GGA-PBEsol run on Ga₃Ni₂Co (P4/mmm) finished: N(E) within ~0.2 eV of EF = 0.552 states/eV per atom
GGA-PBEsol run on CaCdSi2N4 (I-4), on the lattice of CaZnSi2N4 (remark: without LO-TO splitting) finished: ω_max(Γ) = 965 cm-1
MACE-MPA-0 (machine-learned potential) run on SnCoAg₂ (P6₃/mmc) finished: elastic stiffness c44 = 24.77 GPa, Poisson's ratio (Voigt–Reuss–Hill average) = 0.358, vL (polycrystal) = 3.658 km/s, speed of sound (shear waves, polycrystal) = 1.722 km/s, Debye temperature from elastic constants = 221.4 K
TASK run on Na2LaTlI6 (R3), at 2 GPa finished: calculated VBM–CBM gap = 3.6 eV
r²SCAN run on Al₂PdCuZr₂ (C2/m) finished: frequency of the lowest Γ-point optical mode (negative values denote imaginary frequencies) = 107.2 cm-1
r²SCAN run on silver tetracyanoborate (P4̄3m), under uniaxial strain of -1% in the [001] direction (remark: without LO-TO splitting) finished: ω_max(Γ) = 2321 cm-1
GGA-PBEsol run on ZrZn5Ga (P4/mmm) finished: N(E) within ~0.2 eV of EF = 0.536 states/eV per atom
MACE-MPA-0 (machine-learned potential) run on Co₆FeMnB₄ (Amm2) finished: Voigt–Reuss–Hill shear modulus = 126.7 GPa, Young's modulus (Voigt–Reuss–Hill average) = 315.8 GPa, highest Gamma-point phonon wavenumber of the calculated cell = 524.5 cm-1, mixing energy relative to MnCo₃B₂ and FeCo₃B₂ in the Fmm2 structure = 4.006 meV per atom, Poisson's ratio (Voigt–Reuss–Hill average) = 0.246, vL (polycrystal) = 6.827 km/s